First-principles data

[harmonic transition-state theory on RPBE//rev-vdW-DF2] the reaction Al(Me-amd)Cl* → Al(Me-amd)* + Cl* on Al-terminated NiAl(100), Me-amd: N,N'-dimethylacetamidinate: log10 of the forward rate constant in s⁻¹ (200 °C) = 1.7, log10 of the forward rate constant in s⁻¹ (300 °C) = 3.6, log10 of the forward rate constant in s⁻¹ (400 °C) = 4.9, log10 of the backward rate constant in s⁻¹ (300 °C, per site at unit coverages) = 5.6
[harmonic transition-state theory on RPBE//rev-vdW-DF2] reaction Mo(CH2CHCH2)Cp(CO)2* + H* → MoCp(CO)2* + CH3CHCH2* on Mo(321) precovered with 10.8 H per nm², supercell area of 1.67 nm² (remark: an adsorbate's ring lies on the surface, and has nearly left its metal; the barrier may be too low, as DFT didn't follow the whole path; may be too fast, as any rise to the separated fragments isn't counted): log10 of the forward rate constant in s⁻¹ (200 °C, per site at unit coverages) = 13.0, log10 of the forward rate constant in s⁻¹ (300 °C, per site at unit coverages) = 13.1, log10 of the forward rate constant in s⁻¹ (400 °C, per site at unit coverages) = 13.1
[harmonic transition-state theory on RPBE//rev-vdW-DF2] Rh(acac)(CO)2* → Rh(CO)2* + acac* on Rh(111) with 6.4 CH3 nm⁻² preadsorbed, 1.57 nm² cell, acac: acetylacetonate (remark: DFT didn't follow the whole path; may be too fast, as any rise to the separated fragments isn't counted): log10 of the forward rate constant in s⁻¹ (200 °C) = -32.8, log10 of the forward rate constant in s⁻¹ (300 °C) = -25.1, log10 of the forward rate constant in s⁻¹ (400 °C) = -19.7
[harmonic transition-state theory on RPBE//rev-vdW-DF2] reaction Ir(C2H4)2(Cp)* → Ir(C2H4)2* + (Cp)* on Ir(211) precovered with 5.5 H per nm², supercell area of 1.82 nm² (remark: an adsorbate's ring lies on the surface, and has nearly left its metal; the barrier may be far too high, as the path may not begin at the reactant's lowest pose; may be too fast, as any rise to the separated fragments isn't counted): log10 of the forward rate constant in s⁻¹ (200 °C) = -4.0, log10 of the forward rate constant in s⁻¹ (300 °C) = -1.1, log10 of the forward rate constant in s⁻¹ (400 °C) = 0.9